First-principles data

At the PBEsol level, Bi on Ga's site in zinc-blende GaAs (F-43m) (neutral) (remark: from a small supercell, whose images affect the defect strongly) shows an on-site IFC of Bi (isotropic) of 9.1 eV/Å².